Q: What does transition-state theory on RPBE//r2SCAN+rVV10 give for the reaction GeH4(g) + Cl* → H* + GeH3Cl(g) (exchange with a surface group; the two bonds swap partners) at a surface Si atom on Si(001) surface with a 2×1 surface unit cell and Cl termination (2.36 nm² cell) (remark: not checked against measurements)?
A: The log10 of the rate of crossing the barrier in s⁻¹ (from the gas at 1 Torr, per free site, 400 °C) is -13.9, the log10 of the rate of crossing the barrier in s⁻¹ (from the gas at 1 Torr, per free site, 600 °C) is -9.9, the log10 of the rate of crossing the barrier in s⁻¹ (from the gas at 1 Torr, per free site, 800 °C) is -7.4 and the log10 of the rate of crossing the barrier in s⁻¹ (from the gas at 1 Torr, per free site, 1000 °C) is -5.7.

Task: estimate the transition-state theory on HSE06-D3(BJ)//r2SCAN+rVV10 result for the reaction O-SiH3* + NH3 → O-SiH2(NH2)* + H2 (co-reactant's ligand exchange; following O-H* + SiH3(NiPr2) → O-SiH3* + HNiPr2; the grafted Si is bonded to one O of the surface) on OH-terminated α-cristobalite SiO2(101), 4.9 single SiOH/nm² (1.63 nm² cell) (remark: r2SCAN+rVV10 missed its lab check on barriers; a higher saddle may lie on the way).
Answer: log10 of the rate of crossing the barrier in s⁻¹ (from the gas at 1 Torr, per free site, 100 °C) -6.8, log10 of the rate of crossing the barrier in s⁻¹ (from the gas at 1 Torr, per free site, 200 °C) -5.3, log10 of the rate of crossing the barrier in s⁻¹ (from the gas at 1 Torr, per free site, 300 °C) -4.4, log10 of the rate of crossing the barrier in s⁻¹ (from the gas at 1 Torr, per free site, 400 °C) -3.7, log10 of the rate constant of crossing the barrier in s⁻¹ (from the adsorbed state, 100 °C) -5.6 and log10 of the rate constant of crossing the barrier in s⁻¹ (from the adsorbed state, 200 °C) -2.3